DFT results

Crystal & Method & Remark & Result \\
\hline
gas-phase reaction SiH3(OCH2CF3) → SiH3 + OCH2CF3 & r2SCAN-D4//PBE0-D3(BJ) & not checked against measurements & bond dissociation enthalpy at 298 K 428.9 kJ/mol \\
gas-phase reaction ZnEtCl → ZnCl + Et & PBE0-D3(BJ) & the same calculation in ωB97M-V missed its lab check & bond dissociation enthalpy at 298 K 275.4 kJ/mol; reaction entropy at 298 K and 1 bar 169 J/(mol K) \\
the gas-phase reaction ScCl2(OSiMe3) → ScCl2 + OSiMe3 & PBE0-D3(BJ) & not checked against measurements & bond dissociation enthalpy at 298 K 542.2 kJ/mol; reaction entropy at 298 K and 1 bar 166 J/(mol K) \\
gas-phase reaction PdCl → Pd + Cl & r2SCAN-D4//PBE0-D3(BJ) & not checked against measurements & bond dissociation enthalpy at 298 K 314.3 kJ/mol \\
gas-phase reaction SO2Cl2 → SO2Cl + Cl & r2SCAN-D4//PBE0-D3(BJ) & not checked against measurements & bond dissociation enthalpy at 298 K 245.8 kJ/mol \\
the gas-phase reaction Cu(OAc) → Cu + OAc & ωB97M-V//PBE0-D3(BJ) & not checked against measurements & bond dissociation enthalpy at 298 K 350.7 kJ/mol; Gibbs energy of reaction at 298 K and 1 bar 313 kJ/mol; Gibbs energy of reaction at 500 K and 1 bar 288 kJ/mol; Gibbs energy of reaction at 700 K and 1 bar 262 kJ/mol \\
the gas-phase reaction IrCp(CO)(PMe3) → IrCp(PMe3) + CO & ωB97M-V//PBE0-D3(BJ) & not checked against measurements & bond dissociation enthalpy at 298 K 287.5 kJ/mol; Gibbs energy of reaction at 298 K and 1 bar 238 kJ/mol; Gibbs energy of reaction at 500 K and 1 bar 204 kJ/mol; Gibbs energy of reaction at 700 K and 1 bar 170 kJ/mol \\
gas-phase reaction PdBr → Pd + Br & PBE0-D3(BJ) & not checked against measurements & bond dissociation enthalpy at 298 K 246.4 kJ/mol; reaction entropy at 298 K and 1 bar 80 J/(mol K) \\